Calculated properties

crystal	symmetry	functional	net magnetic moment [μB per atom]
Ti10CrSb5	I422, No. 97	DFT (r2SCAN)	0.00
CdV2O4	I4_1/a, No. 88	r²SCAN+U	0.00